AlN:Sn (P6_3mc, N_Sn = 6.7×10²⁰ cm⁻³, substitutional on 1.39% of the Al sublattice), periodic array of neutral dopants, at the undoped r2SCAN lattice, no spin-orbit coupling
functional: LAK on r2SCAN geometries
remark: not checked against measurements
theoretical mean energy of the majority-spin Sn s level in the gap (above the valence band edge): 3.83 eV
theoretical bottom of the majority-spin Sn s level in the gap (above the valence band edge): 3.75 eV
theoretical top of the majority-spin Sn s level in the gap (above the valence band edge): 3.85 eV
filling of the majority-spin Sn s level in the gap: 100 %
share on Sn of the majority-spin Sn s level in the gap: 32 %